{"formula": "In-Ga-O in the amorphous phase (In:Ga at. ratio 3:1)", "case": "O atom (of a hydroxyl; neighbours Ga at 1.92 Å (which has 4 O), Ga at 2.22 Å (5 O), In at 2.47 Å (4 O); H at 0.969 Å; 0.97 Å from the defect) at interstitial H (charge -1; as a hydroxyl; nearest metals Ga at 2.4 Å, Ga at 2.5 Å, In at 2.7 Å, Ga at 2.8 Å and In at 3.0 Å)", "xc": "r2SCAN ΔSCF", "remark": "a learned potential made the glass; it may ionize in a larger cell; metals trap two of the electrons, and in HSE06 such forms are almost never as stable as charge +1; includes a lasting rearrangement of the glass; without the cell's charged background, about 0.2 eV higher per unit of positive charge", "O 1s core-level binding energy shift relative to the O average in the defect-free film [eV]": 2.00}
{"formula": "amorphous Al₂O₃/amorphous InGaZn₄O₇ heterostructure", "case": "O atom (bonded to 1 Al at 1.78 Å, 1 Ga at 1.84 Å and 1 Zn at 2.03 Å; 3.4 Å from the defect's centre; 1.2 Å into the amorphous InGaZn4O7 from the interface) at an O vacancy with added NH (charge 0; at the interface) in a stack", "xc": "HSE06 ΔSCF", "remark": "atoms' shifts narrowly missed their lab check; one small model of the interface; includes a wider rearrangement of the stack; atoms move off their sites", "oxygen 1s binding energy minus its average over the interior of the amorphous InGaZn₄O₇ lacking the defect [eV]": -0.14}
{"formula": "amorphous 3:2:1 indium-gallium-zinc oxide", "case": "O atom (neighbours Ga at 1.83 Å (which has 4 O), In at 2.10 Å (6 O), In at 2.20 Å (6 O)), defect-free quenched configuration #2", "xc": "r2SCAN ΔSCF", "remark": "not checked against measurements; a learned potential made the glass", "O 1s core-level binding energy shift relative to the O average in the defect-free film [eV]": -0.31}
{"formula": "amorphous In-Ga-Zn oxide (In:Ga:Zn = 1:1:2)", "case": "O atom (neighbours Ga at 1.82 Å (which has 4 O), Zn at 1.89 Å (3 O), In at 2.11 Å (6 O)), defect-free, quenched sample 4", "xc": "LAK ΔSCF on r2SCAN geometries", "remark": "not checked against measurements; a learned potential made the glass", "O 1s core-level binding energy shift relative to the O average in the defect-free film [eV]": -0.16}